{"formula": "tetragonal ordered CuI0.5Cl0.5", "sg": "P-4m2, no. 115", "xc": "DFT-r2SCAN", "remark": "doubtful: the cell and its end members may not have kept one structure", "ΔH_mix relative to CuI (F-43m) and CuCl (F-43m) [meV atom⁻¹]": 24.61}